Calculated properties

Formula & Symmetry & Case & Theory & Remark & Result \\
\hline
RuMo₂V₃(110) slab & P4/mmm, no. 123 & t_film = 6.4 Å & PBEsol & - & calculated band gap 0.00 eV \\
ordered BaMg₀.₇₅Zn₀.₂₅ & P4/mmm, no. 123 & - & HSE06 & - & density of states within about 0.4 eV of the Fermi level 0.799 states/eV per atom \\
Sr3Bi2O & Cmcm & (110) surface, 11.3 Å film & HISS & doubtful: it includes the strain energy of another functional's geometry & surface energy 0.55 J/m2 \\
InRh₂P(100) slab & Pmmn, no. 59 & t_film = 5.3 Å & PBEsol & - & density of states within about 0.2 eV of the Fermi level 0.606 states/eV per atom \\
BaFeP & P4/nmm & (100) surface, 9.5 Å film & r2SCAN & - & mean distance to the nearest neighbour 2.472 Å; distance between the film's outermost nuclei 8.529 Å; shortest distance between two atoms 2.140 Å \\
Ba2Au4Ga3Sb & C222 & - & vdW-DF-cx & - & density of states within about 0.4 eV of the Fermi level 0.482 states/eV per atom \\
NiK₂F₆(110) slab & Fm3̄m, no. 225 & t_film = 11.4 Å & HSE06 & - & mean distance to the nearest neighbour 1.994 Å; distance between the film's outermost nuclei 10.93 Å; shortest distance between two atoms 1.758 Å \\
PbPo(001) slab & Fm3̄m, no. 225 & t_film = 16.4 Å & HSE06 & - & calculated band gap 0.78 eV \\
Pb6STe5 & P-3m1 & Sb substituting for Pb (site 2 of 3), 1 in 24 & PBEsol & doubtful & substitution energy 0.97 eV \\
Sn₂Pd₄ScMg & R3̄m, no. 166 & - & PET-OMat-S (machine-learned potential) & - & volume 17.6 Å³/atom \\
AgPtSr₄ & P4/mmm, no. 123 & neutral native Pt interstitial (Ptᵢ), vs. pure elements, 24 atoms/cell & PET-OMAD-S (machine-learned potential) & - & defect formation energy -1.78 eV \\
GeO₂(001) slab & Pnma, no. 62 & t_film = 12.2 Å & EV93 & - & electron affinity 5.86 eV \\